- bare Mo(110) versus bare amorphous HfO2, initial uptake of MoCl5 after the inhibitor aniline (100 Pa; a full layer wherever it stays), precursor at 10 Pa: transition-state theory on r²SCAN+rVV10 (no better than guessing on published processes) (remark: this method missed its lab check on sticking probabilities; first steps on ideal surfaces, not a film's selectivity; one patch of a glass that a learned potential made; the limits are for a further step that takes 1 s or no time; this approach missed its lab check on selectivity; uptake on bare HfO2 may be too high) lower limit of log10 of the uptake rate on Mo(110) over that on bare HfO2 (400 °C) -1.8, lower limit of log10 of the uptake rate on Mo(110) over that on bare HfO2 (550 °C) -2.3, upper limit of log10 of the uptake rate on Mo(110) over that on bare HfO2 (400 °C) 0.0, upper limit of log10 of the uptake rate on Mo(110) over that on bare HfO2 (550 °C) 0.0